Task: estimate the harmonic transition-state theory on RPBE//rev-vdW-DF2 result for the bimolecular surface reaction of Al(CH3)2 and MoF6 adsorbates to Al(CH3)2F and MoF5 adsorbates on the (110) face of molybdenum (remark: an adsorbed state has a lower form, perhaps behind a barrier; only an estimate, as no saddle converged).
Answer: log10 of the forward rate constant in s⁻¹ (200 °C, per site at unit coverages) 11.9, log10 of the forward rate constant in s⁻¹ (300 °C, per site at unit coverages) 11.9 and log10 of the forward rate constant in s⁻¹ (400 °C, per site at unit coverages) 11.9

Q: What does r²SCAN with semicore states give for an O atom (bonded to 1 In, 1 Ga and 1 Zn at 1.88 to 2.09 Å) in amorphous InGaZnO4 of low density (4.75 g/cm³) (defect-free, quenched sample 1) (remark: such values missed their lab check; a learned potential made the glass)?
A: The quadrupole coupling C_Q of ¹⁷O is 4.58 MHz.

Q: What does DFT (r2SCAN) give for Ir substituting for In (IrIn) in zinc-blende InP (net spin 1 μB at charge +1 and 2 μB at charge 0) (remark: the spin is unsure; such values missed their lab check)?
A: The emission width at 0 K (electron capture at charge +1) is 0.12 eV and the emission width at 0 K (hole capture at charge 0) is 0.12 eV.

Q: What does rev-vdW-DF2 give for the adsorbed Ta(CH3O)3 species on the N-terminated (10-11) facet of ε-phase TaN?
A: The net Bader charge on the adsorbate is -0.11 e, the work function change on adsorption (one adsorbate per 1.12 nm²) is -1.10 eV and the highest harmonic wavenumber of the adsorbate is 3016 cm-1.

Task: estimate the PBEsol + Boltzmann transport result for δ-AuSn [No. 194] (remark: the same calculation in r2SCAN missed its lab check).
Answer: phonon-limited resistivity at 673 K (along a) 22.3 μΩ cm, phonon-limited resistivity at 673 K (along c) 31.0 μΩ cm and phonon-limited resistivity at 673 K (averaged over directions) 24.6 μΩ cm

Q: What does DLPNO-CCSD(T)/CBS//B3LYP-D4 plus ωB97M-V/SMD solvation with no outer waters and a literature proton hydration energy give for the dissociation CH2O2 ⇌ CHO2⁻ + H⁺ in water (ligand, in any protonation state: formate) (remark: the same calculation in ωB97M-V/SMD missed its lab check; the method's mean absolute error on like measurements is 3.2 log units)?
A: The pKa at 25 °C is 7.1.

Task: estimate the DFT (r2SCAN) result for W self-diffusion along the Σ7 (321)[-111] symmetric tilt grain boundary in bcc W (remark: this method missed its lab check).
Answer: formation energy of the W vacancy 2.23 eV and formation energy of the W self-interstitial 2.33 eV

Q: What does B2GP-PLYP-D3(BJ)//ωB97X-D3(BJ) give for the loss of S⁻ from WS3 on gas-phase electron attachment to leave neutral WS2 (remark: not checked against measurements; a ground state's spin is unsure)?
A: The thermochemical threshold energy at 0 K is 3.15 eV.

Task: estimate the transition-state theory on r²SCAN+rVV10 result for the reaction O-[C6H11]* + HfCp(NMe2)3 → O-Hf(C5H5)(NMe2)2* + [C6H11]NMe2 (HfCp(NMe2)3 = (cyclopentadienyl)tris(dimethylamido)hafnium) at a full inhibitor layer of 3-hexyne (bound by hexyne + H* → C6H11*; 2.5 per nm²) on amorphous HfO2 with 6.7 OH per 100 Å² of surface (1.19 nm² cell, gas at 10 Pa) (remark: not checked against measurements; a higher saddle may lie on the way; an unconfirmed saddle; one patch of a glass that a learned potential made; the separated products may be too high; with estimated vibrations).
Answer: log10 of the net rate per site in s⁻¹, ignoring competing reactions (150 °C) -26.1, log10 of the net rate per site in s⁻¹, ignoring competing reactions (250 °C) -22.5 and log10 of the net rate per site in s⁻¹, ignoring competing reactions (350 °C) -20.0

Task: estimate the ωB97M-V/SMD//B3LYP-D4 with no outer waters and a literature proton hydration energy result for the reaction [SiF4(OH)]⁻ + H2O ⇌ [SiF4(OH)2]²⁻ + H⁺ in aqueous solution (remark: this method missed its lab check; the method's mean absolute error on like measurements is 4.1 log units).
Answer: pKa at 25 °C 14.3 and standard Gibbs energy of reaction at 25 °C 81.9 kJ/mol

Task: estimate the ωB97M-V//ωB97X-D3(BJ) result for the gas-phase dissociation AlH(NEt2)⁻ → Al(NEt2) + H⁻ (remark: not checked against measurements).
Answer: dissociation energy at 0 K 2.03 eV

Task: estimate the transition-state theory on optB88-vdW//r²SCAN+rVV10 result for the reaction O-H* + Hf(NMe2)4 → O-Hf(NMe2)3* + HNMe2 (Hf(NMe2)4 = tetrakis(dimethylamido)hafnium) at a full inhibitor layer of (3-aminopropyl)triethoxysilane (bound by APTES + H* → SiC7H18NO2* + C2H6O; 1.4 per nm²), less one molecule per cell, on amorphous SiO2 with 4.1 OH per 100 Å² of surface (1.45 nm² cell, gas at 10 Pa) (remark: not checked against measurements; from a constrained structure, not a true saddle; one patch of a glass that a learned potential made; the slab has a lower form; with estimated vibrations).
Answer: log10 of the net rate per site in s⁻¹, ignoring competing reactions (150 °C) 4.1, log10 of the net rate per site in s⁻¹, ignoring competing reactions (250 °C) 4.1 and log10 of the net rate per site in s⁻¹, ignoring competing reactions (350 °C) 4.0

Task: estimate the r²SCAN-D4/SMD//B3LYP-D4 with no outer waters result for the aqueous conversion of [Mg(OH)2(H2O)4] (distorted octahedral, singlet) to [Mg(OH)2(H2O)2] (tetrahedral, singlet) (balanced by liquid water) (remark: not checked against measurements).
Answer: standard Gibbs energy change at 25 °C -5.0 kJ/mol

Q: What does ωB97M-V//ωB97X-D3(BJ) give for the gas-phase dissociation SnCl3(NEt2)⁺ → SnCl3⁺ + NEt2 (remark: not checked against measurements; the ion is at best metastable)?
A: The dissociation energy at 0 K is 3.08 eV.

Q: What does HSE06 on r²SCAN+rVV10 geometries give for zinc blende GaN doped with 4.17% B on the cation sites (stress-free, one quasi-random Ga46B2N48 cell) (remark: this method missed its lab check)?
A: The theoretical band gap (counting any defect levels) is 3.19 eV.

Q: What does DFT (r2SCAN) give for a Ga atom (neighbours O at 1.94, 1.99, 1.99, 2.11 and 2.13 Å; H at 1.71 Å; nearest metal Ga at 2.87 Å; 1.71 Å from the defect) at an O vacancy holding two H (charge 0; as two H on metals; the missing O was bonded to 2 In and 1 Ga; nearest metals In at 1.8 Å, Ga at 2.1 Å, In at 2.4 Å, Ga at 3.1 Å and Zn at 3.4 Å) in non-crystalline In–Ga–Zn oxide with [In]:[Ga]:[Zn] = 3:1:2 (remark: such values missed their lab check; a learned potential made the glass; includes a lasting rearrangement of the glass; the sign means little, as η is near 1)?
A: The quadrupole coupling C_Q of ⁷¹Ga is 9.5 MHz and the field-gradient asymmetry η is 0.90.

Task: estimate the DFT (r2SCAN) result for the 11 O atoms (those within 4 Å of the defect) at an O vacancy (charge 0; the missing O was bonded to 3 In; nearest metals In at 1.8 Å, In at 1.9 Å, In at 2.5 Å, In at 3.2 Å and Zn at 3.5 Å) in non-crystalline In–Ga–Zn oxide with [In]:[Ga]:[Zn] = 2:1:2 (remark: not checked against measurements; a learned potential made the glass).
Answer: mean initial-state O 1s binding-energy shift (relative to the same atoms without the defect) 0.02 eV

Q: What does DFT (r2SCAN) give for C substituting for Si at the 30° Shockley partial in Si [No. 227] (Burgers vector 1/6⟨112⟩, line along ⟨110⟩, glide plane (111), core structure: glide set, with its core atoms paired along the line, one defect per 15.4 Å of line)?
A: The distance from C to its nearest atom (in the bulk, charge 0) is 2.01 Å, the Löwdin charge of C (in the bulk, charge 0) is -0.77 e and the relaxation volume (in the bulk, charge 0) is -25.1 Å³.

Q: What does r²SCAN+rVV10 give for substitutional O on the N site (O_N) in freestanding monolayer h-BN?
A: The most stable charge with Fermi level in mid gap is 1 e.

Q: What does PBE0-D3(BJ)//ωB97X-D3(BJ) give for gaseous MoCl3(OiPr) (name: trichloro(isopropoxo)molybdenum) (remark: not checked against measurements)?
A: The vertical ionization energy is 8.19 eV, the adiabatic ionization energy is 7.82 eV, the vertical electron affinity is 1.33 eV, the adiabatic electron affinity is 2.25 eV and the anion vertical detachment energy is 3.13 eV.

Task: estimate the harmonic transition-state theory on RPBE//rev-vdW-DF2 result for the dissociation of adsorbed Al(C2H5)3 into adsorbed Al(C2H5)2 and C2H5 on Al-terminated RuAl(100) with 15.8 preadsorbed O atoms per nm² (1.07 nm² cell) (remark: the surface itself rearranges; may include a further rebuilding of the surface; may be too fast, as any rise to the separated fragments isn't counted).
Answer: log10 of the reaction probability per collision from the gas (300 °C, if the layer doesn't block it) -1.8

Q: What does scalar-relativistic PBE0 give for an isolated pair of neutral Rb and Lu atoms (lowest electronic state found, spin-unrestricted) (remark: unlike r2SCAN's)?
A: The net number of unpaired spins (0.5 Å apart) is 0.00, the net number of unpaired spins (1.2 Å apart) is 2, the net number of unpaired spins (1.3 Å apart) is 2, the net number of unpaired spins (1.4 Å apart) is 2 and the net number of unpaired spins (1.5 Å apart) is 2.

Q: What does DFT (LDA) give for Ruddlesden-Popper Ba2SnO4 [I4/mmm]?
A: The static permittivity (at 0 K) is 18.5.

Q: What does DFT (r2SCAN) give for tetragonal (P42/nmc) Hf0.5Zr0.5O2 with Gd on 6.25% of the cation sites, Ge on 3.12% of the cation sites and compensating vacancies on 1.56% of the O sites (stress-free, one quasi-random Zr15Hf14Gd2GeO63 cell) (remark: not checked against measurements)?
A: The shortest edge of the pseudocubic cell is 5.100 Å, the middle edge of the pseudocubic cell is 5.101 Å and the longest edge of the pseudocubic cell is 5.192 Å.